Computed values

We ran optB88-vdW//rev-vdW-DF2 on conversion of surface-bound cyclo[C(CHCH)CHCHCHCH] to cyclo[C(CHC)CHCHCHCH] by O adatoms, with OH* as co-product, on Ni(111) (remark: the same calculation in rev-vdW-DF2 missed its lab check) and found that its activation barrier from the separately adsorbed reactants is 1.33 eV.
When the gas-phase dissociation InMe(NEtMe) → In(NEtMe) + CH3 is calculated with r2SCAN-D4//ωB97X-D3(BJ) (remark: not checked against measurements), the bond dissociation energy at 0 K is 0.74 eV.
When a tin–carbon defect pair (Sn_Si–C_i) in c-elemental silicon (charge -1, spin 1/2, about Cs symmetry, nucleus: Si with 1 C at 1.76 Å and 2 Si at 2.29 Å, with the most spin) is calculated with DD-PBE0 on HSE06 geometries (remark: probably depends on the cell's size; the isotropic part lacks core polarization), the isotropic ²⁹Si hyperfine coupling a is -117 MHz and the axial ²⁹Si hyperfine coupling b (A∥ = a + 2b) is -30.9 MHz.
When the gas-phase reaction SiCl(NH2)3 → Si(NH2)3 + Cl is calculated with a collision-limit estimate on ωB97M(2)//PBE0-D3(BJ) (remark: not checked against measurements), the log10 of an upper bound on the high-pressure rate constant in s⁻¹ (200 °C) is -38.1, the log10 of an upper bound on the high-pressure rate constant in s⁻¹ (300 °C) is -28.5 and the log10 of an upper bound on the high-pressure rate constant in s⁻¹ (400 °C) is -21.7.
We ran LAK on r2SCAN geometries on an O atom (bonded to 2 In, 1 Ga and 1 Zn; 3.09 Å from the defect) at an O vacancy holding one H (charge -1; as H on metal; the missing O was bonded to 1 In, 1 Ga and 1 Zn; nearest metals In at 1.8 Å, Zn at 1.9 Å, Ga at 2.1 Å, In at 2.7 Å and In at 3.5 Å) in amorphous InGaZnO4 (remark: such values missed their lab check; a learned potential made the glass; it may ionize in a larger cell; metals trap two of the electrons, and in HSE06 such forms are almost never as stable as charge +1) and found that its quadrupole coupling C_Q of ¹⁷O is -3.22 MHz.
When HfCl4 adsorbed on a full inhibitor layer of acetylacetone (enol) (bound by Hacac + OH* → C5H7O2* + H2O; 2.0 per nm²), less one molecule per cell, on amorphous TiO2 with 4.1 OH per nm² (1.46 nm² cell) is calculated with r2SCAN+rVV10 (remark: a better pose may have been missed; one patch of a glass that a learned potential made), the shortest distance from the molecule's Cl to the surface's H is 2.22 Å, the shortest distance from the molecule's Hf to an inhibitor's O is 2.30 Å, the shortest distance from the molecule's Hf to the surface's O is 2.19 Å, the height of the precursor's Hf above the undisturbed layer's top heavy atom is -1.9 Å and the net Bader charge of the adsorbed molecule is -0.10 e.
We ran r2SCAN meta-GGA on an O atom (bonded to 4 In; 3.13 Å from the defect) at interstitial H (charge +1; as a hydroxyl; nearest metals In at 2.5 Å, In at 2.5 Å, In at 2.7 Å, In at 2.8 Å and In at 2.9 Å) in amorphous In2O3 (remark: not checked against measurements; a learned potential made the glass; without the cell's charged background, about 0.2 eV higher per unit of positive charge; with the core hole its sign may differ) and found that its initial-state O 1s binding-energy shift (relative to its element's mean in the defect-free film) is 0.09 eV and its initial-state O 1s binding-energy shift (relative to the same atom without the defect) is 0.09 eV.
When the aqueous cleavage of the Si-N bond of Si(CH2SiH3)(OH)2-NHSiH3 (a cluster model of SiCN) by HF2⁻ (3 further explicit waters, etchant at 1 mol/L, associative path) is calculated with ωB97M-V/SMD//B3LYP-D4 (remark: this method missed its lab check), the electronic energy of the reactant complex relative to the separated reactants is -49.7 kJ/mol, the electronic energy of the first transition state relative to the separated reactants (Si-F forms) is -9.9 kJ/mol, the electronic energy of the intermediate relative to the separated reactants (adduct) is -71.9 kJ/mol, the electronic energy of the second transition state relative to the separated reactants (Si-N breaks) is -72.5 kJ/mol and the electronic energy of the product complex relative to the separated reactants is -99.4 kJ/mol.
When a freestanding 1.76 nm thick membrane with (111) surface orientation, made of metallic rhodium (Fm-3m) (8 monolayers, 300 K, transport along [1-21]) is calculated with r2SCAN meta-GGA (remark: not checked against measurements; the relaxation wasn't fully converged; magnetic here, unlike the bulk, perhaps spuriously; its moments are unsure; functionals differ widely on its moments), the ballistic conductance per width is 40.1 G₀/nm, the ballistic conductance per cross-sectional area is 1.77 ×10¹⁵ S/m², the ratio to the bulk's ballistic conductance per area is 0.767, the ratio to the bulk's conductivity (at the same constant relaxation time) is 0.638 and the share of the ballistic conductance in the majority spin channel is 50 %.
We ran r2SCAN on r2SCAN+rVV10 geometries on V_O at the 180° (100) DW in polar o-phase Hf0.5Zr0.5O2 (Pca2_1) (no sign change of the tetragonal order parameter at the wall, polar sheets in register, layer-by-layer cation order along c, charge +2 defect at (x, y, z) = (0.25, 0.25, 0.25) of the nonpolar parent cell, 4-fold O site, one every 51 Å² of wall, O remains in its metal tetrahedron during wall migration) (remark: not checked against measurements; depends on the cell's width) and found that its barrier for the same area of wall without the defect is 0.292 eV.
When an O atom (bonded to H and C; donating an H bond to O) of intact adsorbed CF3COOH on dried a-SiO2 with strained, exposed Si atoms and 1.4 free OH groups per nm² (at a coverage of 0.69/nm²) is calculated with r2SCAN on r2SCAN+rVV10 geometries (remark: one small patch, and a learned potential made the glass; the surface is metastable, as it has a lower form; at best metastable, as a reacted form is lower), the Bader charge of O (ground state) is -1.22 e.
When the reaction NiCp(NO)* → Ni(NO)* + (Cp)* on Si-terminated NiSi2(111) is calculated with harmonic transition-state theory on optB88-vdW//rev-vdW-DF2 (remark: the same calculation in rev-vdW-DF2 missed its lab check on barriers), the log10 of the forward rate constant in s⁻¹ (200 °C) is 10.4, the log10 of the forward rate constant in s⁻¹ (300 °C) is 10.9, the log10 of the forward rate constant in s⁻¹ (400 °C) is 11.3, the log10 of the backward rate constant in s⁻¹ (300 °C, per site at unit coverages) is 10.4 and the log10 of the reaction probability per collision from the gas (300 °C) is 0.0.
When Cl on C's site in 4H-SiC (P63mc) (on the hexagonal site of C, net spin 0 μB at charge +3 and 1 μB at charge +2, in a metastable form at charge +3) is calculated with DD-r2SCAN, the transition level above valence band (+3/+2) is 1.87 eV and the transition level below conduction band (+3/+2) is 1.63 eV.
We ran r2SCAN meta-GGA on iridium at the hafnium position in monoclinic hafnium dioxide (P2_1/c) (N↑ − N↓ equivalent to 3 μB at q = +2 and 2 μB at q = +1, higher-lying local minimum at q = +1) (remark: the spin is unsure; such values missed their lab check) and found that its emission width at 0 K (electron capture at charge +2) is 0.46 eV.
When a pair of neutral Zn and Ba atoms in vacuum (lowest of the calculated electronic states) is calculated with scalar-relativistic r2SCAN, the energy of the next electron configuration found above the lowest (2.6 Å apart) is 0.08 eV, the energy of the next electron configuration found above the lowest (2.8 Å apart) is 0.31 eV, the energy of the next electron configuration found above the lowest (3 Å apart) is 0.20 eV and the energy of the next electron configuration found above the lowest (3.25 Å apart) is 0.01 eV.
When pyridine adsorbed on Co native oxide surface model: wurtzite CoO(0001), 5.7 OH/nm², all bridging (surface cell area 1.40 nm²) is calculated with transition-state theory on optB88-vdW//r2SCAN+rVV10 (remark: not checked against measurements; includes a rearrangement of the surface; this method nearly closes the oxide's gap), the Arrhenius activation energy of molecular desorption (250 °C) is 1.09 eV, the log10 of the rate constant of molecular desorption in s⁻¹ (150 °C) is 3.8, the log10 of the rate constant of molecular desorption in s⁻¹ (250 °C) is 6.3, the log10 of the rate constant of molecular desorption in s⁻¹ (350 °C) is 8.0 and the log10 of the rate constant of molecular desorption in s⁻¹ (450 °C) is 9.2.
When wurtzite-type AlN with calcium substituted on 25% and germanium on 25% of the cation sites (fully relaxed Al24Ca12Ge12N48 supercell, one special quasi-random structure) is calculated with r2SCAN+rVV10 (remark: not checked against measurements), the lattice constant a is 3.279 Å and the lattice constant c is 5.185 Å.
When the surface reaction Ti(CH3)2_ads → Ti(CH3)_ads + CH3_ads at the N/Ti-terminated (100) surface of TiN is calculated with optB88-vdW//rev-vdW-DF2 (remark: this method puts whole depositions too far uphill), the reaction energy (each species adsorbed separately) is 1.35 eV.
When the surface reaction TiBr3_ads → TiBr2_ads + Br_ads on C54-type TiSi2(131) terminated by both Si and Ti atoms (axis convention a < b < c) is calculated with rev-vdW-DF2 (remark: this method puts whole depositions too far uphill), the reaction energy (each species adsorbed separately) is -0.20 eV.
When the reaction [C2F3O2]* + Mo(CO)6 → [C2F3O2]Mo(CO)5* + CO at a full inhibitor layer of CF3COOH (bound by CF3COOH + OH* → C2O2F3* + H2O; 3.6 per nm²) on a-Al2O3 with an OH site density of 7.2 sites/nm² (lateral cell area 1.11 nm², under 10 Pa of gas) is calculated with transition-state theory on rev-vdW-DF2//r2SCAN+rVV10 (remark: not checked against measurements; an unconfirmed saddle; one patch of a glass that a learned potential made; the separated products may be too high; the slab has a lower form; with estimated vibrations), the log10 of the net rate per site in s⁻¹, ignoring competing reactions (150 °C) is -14.8, the log10 of the net rate per site in s⁻¹, ignoring competing reactions (250 °C) is -11.9 and the log10 of the net rate per site in s⁻¹, ignoring competing reactions (350 °C) is -10.0.
We ran B2GP-PLYP-D3(BJ)//ωB97X-D3(BJ) on dissociative ionization of gaseous Hf(SiH3)Cl3 to HfCl3⁺ + SiH3 + 2e⁻ by electron impact (remark: not checked against measurements) and found that its thermochemical threshold energy at 0 K is 10.46 eV.
We ran scalar-relativistic Hartree-Fock on an isolated pair of neutral Cd and Ta atoms (lowest electronic state found, relative to the separate atoms) (remark: not checked against measurements; lacks spin-orbit coupling, which matters here) and found that its interaction energy (1.1 Å apart) is 166.3 eV, its interaction energy (1.2 Å apart) is 109.0 eV, its interaction energy (1.3 Å apart) is 72.72 eV, its interaction energy (1.4 Å apart) is 49.31 eV, its interaction energy (1.5 Å apart) is 33.91 eV and its interaction energy (1.6 Å apart) is 23.60 eV.
We ran r2SCAN meta-GGA on silicon diffusion via vacancies in titanium monocarbide (Fm-3m) (replacing titanium, with a titanium-site vacancy as its partner) and found that its Bader charge of Si (at the transition state) is 2.13 e, its magnetic moment of Si (at the transition state) is 0.0 μB, its relaxation volume (at the transition state) is 2.9 Å³ and its shortest Si-C distance (at the transition state) is 1.89 Å.
When the gas-phase dissociative ionization e⁻ + SnMe3Br → SnMe2Br + CH3⁺ + 2 e⁻ is calculated with PBE0-D3(BJ)//ωB97X-D3(BJ) (remark: not checked against measurements), the thermochemical threshold energy at 0 K is 12.82 eV.